## amorphous Ga-Zn mixed oxide with a molar Ga-to-Zn ratio of 1:1, Ga atom (neighbours O at 1.78, 1.84 and 1.91 Å; H at 1.67 Å; nearest metal Zn at 2.90 Å; 1.67 Å from the defect) at an O vacancy holding one H (charge -1; as H on metal; the missing O was bonded to 2 Ga and 2 Zn; nearest metals Zn at 1.9 Å, Ga at 2.1 Å, Ga at 2.1 Å, Zn at 2.2 Å and Zn at 3.2 Å)
LAK ΔSCF on r2SCAN geometries results
remark: not checked against measurements; a learned potential made the glass; metals trap two of the electrons, and in HSE06 such forms are almost never as stable as charge +1; without the cell's charged background, about 0.2 eV higher per unit of positive charge
gallium 2p core-level binding energy minus its mean value in the film without defects: 0.16 eV

## amorphous Ga-Zn oxide (Ga:Zn = 2:1), Ga atom (with a share of the trapped electrons; neighbours O at 1.88, 1.90 and 1.95 Å; nearest metal Ga at 2.40 Å; 2.98 Å from the defect) at an O vacancy holding one H (charge -1; as H on metal; the missing O was bonded to 3 Ga; nearest metals Ga at 1.9 Å, Ga at 1.9 Å, Ga at 2.3 Å, Zn at 3.2 Å and Ga at 3.3 Å)
LAK ΔSCF on r2SCAN geometries results
remark: not checked against measurements; a learned potential made the glass; metals trap two of the electrons, and in HSE06 such forms are almost never as stable as charge +1; without the cell's charged background, about 0.2 eV higher per unit of positive charge
gallium 2p core-level binding energy minus its mean value in the film without defects: -0.60 eV

## a-InGaZnO$_4$ at a low density of 5.24 g/cm³, Ga atom (with a share of the trapped electrons; neighbours O at 1.89, 1.97 and 2.03 Å; nearest metal Zn at 2.46 Å; 2.71 Å from the defect) at interstitial H (charge -1; as a hydroxyl; nearest metals In at 2.6 Å, In at 2.6 Å, Ga at 2.7 Å, Ga at 2.8 Å and In at 2.8 Å)
HSE06 ΔSCF on r2SCAN geometries results
remark: not checked against measurements; a learned potential made the glass; metals trap two of the electrons, and in HSE06 such forms are almost never as stable as charge +1; without the cell's charged background, about 0.2 eV higher per unit of positive charge
gallium 2p core-level binding energy minus its mean value in the film without defects: -0.45 eV

## non-crystalline Ga$_2$O$_3$, metal atom (of those within 4 Å) whose 1s level changes most at interstitial H (charge +1)
r2SCAN ΔSCF results
remark: not checked against measurements; a learned potential made the glass; without the cell's charged background, about 0.2 eV higher per unit of positive charge; some sites include a lasting rearrangement of the glass
mean shift in Ga 2p core-electron binding energy (ΔCEBE) across 16 sites where the atom is gallium, measured from that element's average in the defect-free film: 0.26 eV
min. ΔBE(Ga 2p) (16 Ga sites, vs. mean Ga BE of the defect-free film): -0.46 eV
XPS binding-energy shift of Ga 2p from the gallium average in the defect-free film (highest value among 16 sites where the probed atom is Ga): 0.73 eV
mean shift in Ga 2p core-electron binding energy (ΔCEBE) across the 5 sites whose first coordination shell is 4 O, measured from the Ga average in the defect-free film: 0.48 eV
mean shift in Ga 2p core-electron binding energy (ΔCEBE) across the 10 sites whose first coordination shell is 5 O, measured from the Ga average in the defect-free film: 0.23 eV

## amorphous indium gallium zinc oxide with an atomic ratio of In:Ga:Zn = 1:3:2, Ga atom (neighbours O at 1.84, 1.84 and 1.90 Å; H at 1.58 Å; nearest metal In at 3.00 Å; 1.58 Å from the defect) at an O vacancy holding one H (charge -1; as H on metal; the missing O was bonded to 2 In and 1 Ga; nearest metals In at 1.4 Å, In at 1.8 Å, Ga at 2.3 Å, Zn at 3.4 Å and Zn at 3.4 Å)
r2SCAN ΔSCF results
remark: not checked against measurements; a learned potential made the glass; metals trap two of the electrons, and in HSE06 such forms are almost never as stable as charge +1; without the cell's charged background, about 0.2 eV higher per unit of positive charge
gallium 2p core-level binding energy minus its mean value in the film without defects: -0.38 eV

## amorphous indium gallium zinc oxide with an atomic ratio of In:Ga:Zn = 2:3:1, Ga atom (neighbours O at 1.79, 1.82, 1.88 and 1.96 Å; nearest metal In at 2.93 Å; 3.06 Å from the defect) at an O vacancy (charge +2; the missing O was bonded to 1 In, 1 Ga and 1 Zn; nearest metals In at 2.8 Å, Zn at 2.9 Å, Ga at 3.1 Å, In at 3.3 Å and Ga at 3.5 Å)
r2SCAN ΔSCF results
remark: not checked against measurements; a learned potential made the glass; includes a lasting rearrangement of the glass; without the cell's charged background, about 0.2 eV higher per unit of positive charge
gallium 2p core-level binding energy minus its mean value in the film without defects: 0.49 eV

## amorphous In-Ga mixed oxide with a molar In-to-Ga ratio of 1:1, Ga atom (neighbours O at 1.84, 1.89, 1.95 and 1.97 Å; H at 1.64 Å; nearest metal Ga at 2.94 Å; 1.64 Å from the defect) at interstitial H (charge -1; as H on metal; nearest metals Ga at 1.6 Å, In at 1.8 Å, Ga at 3.3 Å, In at 3.3 Å and In at 3.5 Å)
HSE06 ΔSCF on r2SCAN geometries results
remark: not checked against measurements; a learned potential made the glass; usually not the lowest form at this charge; includes a lasting rearrangement of the glass; without the cell's charged background, about 0.2 eV higher per unit of positive charge
gallium 2p core-level binding energy minus its mean value in the film without defects: -0.18 eV

## Si3N4 on the polar faces of GaN, Ga atom (bonded to 3 N at 1.87 to 1.89 Å; 2.7 Å from the defect's centre; 1.1 Å into the GaN from the interface at the Ga face (0001) of GaN) at an N vacancy (charge +1; 1.5 Å into the amorphous Si3N4 from the interface at the Ga face (0001) of GaN) in a stack
r2SCAN ΔSCF on HSE06 geometries results
remark: atoms' shifts narrowly missed their lab check; one small model of the interface; a bond of the stack has broken
Ga 2p core-level shift (CLS) from the mean binding energy inside the GaN in the absence of the defect: 1.20 eV

## amorphous In-Ga-Zn oxide (In:Ga:Zn = 3:1:1), random atom, defect-free
HSE06 ΔSCF on r2SCAN geometries results
remark: not checked against measurements; a learned potential made the glass
mean Ga 2p core-level binding-energy shift over 8 sites (relative to the Ga mean in the defect-free film): -0.01 eV
E$_b$(Ga 2p, lowest of 8 sites) − E$_b$(Ga 2p, defect-free film mean): -0.26 eV
Ga 2p binding energy minus its mean over Ga atoms in the defect-free film, highest of 8 sites: 0.51 eV
Ga 2p binding energy shift scatter (1σ, 8 sites): 0.25 eV
mean shift in Ga 2p core-electron binding energy (ΔCEBE) across the 4 sites whose first coordination shell is 4 O, measured from the Ga average in the defect-free film: 0.04 eV
mean shift in Ga 2p core-electron binding energy (ΔCEBE) across the 4 sites whose first coordination shell is 5 O, measured from the Ga average in the defect-free film: -0.07 eV

## amorphous indium gallium zinc oxide with an atomic ratio of In:Ga:Zn = 5:1:6, Ga atom (neighbours O at 1.81, 1.82 and 1.84 Å; H at 1.67 Å; nearest metal In at 3.12 Å; 1.66 Å from the defect) at an O vacancy holding two H (charge +2; as one H on metal and a hydroxyl; the missing O was bonded to 2 In and 1 Ga; nearest metals Ga at 1.7 Å, In at 2.1 Å, Zn at 3.2 Å, In at 3.3 Å and Zn at 3.4 Å)
r2SCAN ΔSCF results
remark: not checked against measurements; a learned potential made the glass; without the cell's charged background, about 0.2 eV higher per unit of positive charge
gallium 2p core-level binding energy minus its mean value in the film without defects: 0.37 eV

## zinc-blende GaAs, N in an interstitial position ($\mathrm{N_{i}}$), charge +1, atom: Ga with 1 N at 1.87 Å and 2 As at 2.35 to 2.36 Å, 1.9 Å from the defect
r2SCAN ΔSCF results
remark: such values missed their lab check, which had only other elements; one k-point can split like atoms by about 0.3 eV
Ga 2p core-level binding energy shift from the defect-free crystal: 0.57 eV
initial-state term of ΔE$_B$(Ga 2p) (defective minus perfect crystal): 0.48 eV
final-state contribution to the Ga 2p core-level shift relative to the perfect crystal: 0.09 eV

## amorphous indium gallium zinc oxide with an atomic ratio of In:Ga:Zn = 3:1:2, Ga atom (with a share of the trapped electrons; neighbours O at 1.88, 1.89 and 1.94 Å; nearest metal Zn at 2.75 Å; 1.46 Å from the defect) at an O vacancy (charge 0; the missing O was bonded to 2 In, 1 Ga and 1 Zn; nearest metals Ga at 1.5 Å, In at 1.9 Å, Zn at 2.0 Å, In at 2.6 Å and Ga at 3.0 Å)
HSE06 ΔSCF on r2SCAN geometries results
remark: not checked against measurements; a learned potential made the glass
gallium 2p core-level binding energy minus its mean value in the film without defects: -0.55 eV

## Al$_2$O$_3$/cation-terminated In$_{0.5}$Ga$_{0.5}$As(001), Ga atom (bonded to 3 As at 2.39 to 2.42 Å; 3.1 Å from the defect's centre; 6.1 Å into the In0.5Ga0.5As from the interface) at an As vacancy (charge +1; 7.9 Å into the In0.5Ga0.5As from the interface) in a stack
HSE06 ΔSCF results
remark: atoms' shifts narrowly missed their lab check; one small model of the interface; the alloy is an ordered stand-in
ΔE$_B$(Ga 2p) relative to the same atom in the defect-free system: 0.74 eV

## amorphous indium gallium zinc oxide with an atomic ratio of In:Ga:Zn = 1:3:6, metal with a share of the trapped electrons at an O vacancy (charge 0)
r2SCAN ΔSCF results
remark: not checked against measurements; a learned potential made the glass; some sites may ionize in a larger cell; some sites include a lasting rearrangement of the glass
mean shift in Ga 2p core-electron binding energy (ΔCEBE) across 19 sites where the atom is gallium, measured from that element's average in the defect-free film: -0.27 eV
min. ΔBE(Ga 2p) (19 Ga sites, vs. mean Ga BE of the defect-free film): -0.91 eV
XPS binding-energy shift of Ga 2p from the gallium average in the defect-free film (highest value among 19 sites where the probed atom is Ga): 0.69 eV
Ga 2p ΔBE spread (1σ over the 19 selected sites that are Ga): 0.35 eV

## amorphous indium gallium zinc oxide with an atomic ratio of In:Ga:Zn = 4:2:3, Ga atom (with a share of the trapped electrons; neighbours O at 1.86, 1.89 and 1.90 Å; nearest metal In at 2.69 Å; 1.5 Å from the defect) at an O vacancy (charge 0; the missing O was bonded to 1 In, 1 Ga and 1 Zn; nearest metals Ga at 1.5 Å, In at 1.7 Å, Zn at 2.3 Å, In at 3.2 Å and Zn at 3.4 Å)
HSE06 ΔSCF on r2SCAN geometries results
remark: not checked against measurements; a learned potential made the glass
gallium 2p core-level binding energy minus its mean value in the film without defects: -0.07 eV

## amorphous SiO2 on amorphous InGaZnO4, Ga atom (bonded to 4 O at 1.83 to 1.90 Å; 2.4 Å from the defect's centre; 6.0 Å into the amorphous InGaZnO4 from the interface) at an O vacancy with added H (charge +3; 6.3 Å into the amorphous InGaZnO4 from the interface) in a stack
PBEsol ΔSCF on HSE06 geometries results
remark: atoms' shifts narrowly missed their lab check; one small model of the interface; includes a wider rearrangement of the stack; atoms move off their sites; the passivant doesn't stay bonded at the defect
E$_B$ − ⟨E$_B$⟩ for Ga 2p (average taken inside the amorphous InGaZnO$_4$ without the defect): 0.56 eV
initial-state contribution to the Ga 2p core-level shift relative to the mean line position inside defect-free amorphous InGaZnO$_4$: 0.58 eV
total minus initial-state Ga 2p BE shift, both measured from the mean line inside the amorphous InGaZnO$_4$ with the defect absent: -0.02 eV

## amorphous In-Ga-Zn oxide (In:Ga:Zn = 2:1:2), Ga atom (neighbours O at 1.83, 1.84, 1.85 and 1.87 Å; nearest metal Zn at 3.07 Å), defect-free, quenched sample 3
r2SCAN ΔSCF results
remark: not checked against measurements; a learned potential made the glass
gallium 2p core-level binding energy minus its mean value in the film without defects: 0.02 eV

## amorphous indium gallium zinc oxide with an atomic ratio of In:Ga:Zn = 1:2:1, Ga atom (with a share of the trapped electrons; neighbours O at 1.90, 1.99, 2.00 and 2.20 Å; nearest metal Zn at 2.45 Å; 2.6 Å from the defect) at interstitial H (charge -1; as a hydroxyl; nearest metals Ga at 2.5 Å, Ga at 2.6 Å, Ga at 2.6 Å, Ga at 2.6 Å and In at 2.6 Å)
HSE06 ΔSCF on r2SCAN geometries results
remark: not checked against measurements; a learned potential made the glass; metals trap two of the electrons, and in HSE06 such forms are almost never as stable as charge +1; without the cell's charged background, about 0.2 eV higher per unit of positive charge
gallium 2p core-level binding energy minus its mean value in the film without defects: -0.95 eV

## Al$_2$O$_3$ film on the GaN(0001) substrate, Ga atom (bonded to 3 N at 1.87 Å; 2.2 Å from the defect's centre; 1.3 Å into the GaN from the interface at the Ga face (0001) of GaN) at an O vacancy (charge +2; 0.8 Å into the amorphous Al2O3 from the interface at the Ga face (0001) of GaN) in a stack
PBEsol ΔSCF on HSE06 geometries results
remark: atoms' shifts narrowly missed their lab check; one small model of the interface; the glass has partly ordered; includes a wider rearrangement of the stack
Ga 2p core-level shift (CLS) from the mean binding energy inside the GaN in the absence of the defect: 1.47 eV
Ga 2p core-level shift in the initial-state approximation, relative to the average for atoms inside the GaN in the absence of the defect: 1.48 eV
ΔE$_B$(Ga 2p), final-state component, referred to the average line inside the GaN in the defect-free structure: -0.01 eV

## amorphous indium gallium zinc oxide with an atomic ratio of In:Ga:Zn = 5:1:3, Ga atom (neighbours O at 1.89, 1.91, 1.98 and 2.11 Å; H at 1.61 Å; nearest metal In at 2.99 Å; 1.61 Å from the defect) at an O vacancy holding one H (charge -1; as H on metal; the missing O was bonded to 1 Ga and 2 Zn; nearest metals In at 1.6 Å, In at 1.8 Å, Zn at 1.9 Å, Zn at 3.5 Å and In at 3.6 Å)
r2SCAN ΔSCF results
remark: not checked against measurements; a learned potential made the glass; it may ionize in a larger cell; metals trap two of the electrons, and in HSE06 such forms are almost never as stable as charge +1; without the cell's charged background, about 0.2 eV higher per unit of positive charge
gallium 2p core-level binding energy minus its mean value in the film without defects: 0.33 eV

## CuAu-I ordered InGaAs2 (P-4m2), Sb on Ga's site, In and Ga in alternate (001) planes (the real alloy is mostly random), charge +2, atom: Ga with 4 As at 2.46 to 2.53 Å, 4.2 Å from the defect
HSE06 ΔSCF on r2SCAN geometries results
remark: such values missed their lab check, which had only other elements; one k-point can split like atoms by about 0.3 eV
Ga 2p core-level binding energy shift from the defect-free crystal: 0.50 eV